crystal, system, functional, remark, result
3-layer stack of α-In2Se3-type Ga2Se3 (fourfold side up) in AcBbA BaCcB CbAaC stacking, "stacking notation starts at the bottom, capitals mark anions", DFT-LDA, "not checked against measurements; rough, as the gap is nearly or fully closed", average electrostatic potential at the atoms of layer 2 relative to those of layer 1 (layers numbered from the bottom) 473.3 mV; average electrostatic potential at the atoms of layer 3 relative to those of layer 2 (layers numbered from the bottom) 554.0 mV
6-layer stack of WSe2 in AbA BcB AbA BcB CaC BcB stacking, "stacking notation starts at the bottom, capitals mark anions", DFT-LDA, not checked against measurements, average electrostatic potential at the atoms of layer 2 relative to those of layer 1 (layers numbered from the bottom) -49.8 mV; average electrostatic potential at the atoms of layer 3 relative to those of layer 2 (layers numbered from the bottom) 60.7 mV; average electrostatic potential at the atoms of layer 4 relative to those of layer 3 (layers numbered from the bottom) -63.5 mV; average electrostatic potential at the atoms of layer 5 relative to those of layer 4 (layers numbered from the bottom) -62.5 mV; average electrostatic potential at the atoms of layer 6 relative to those of layer 5 (layers numbered from the bottom) 49.6 mV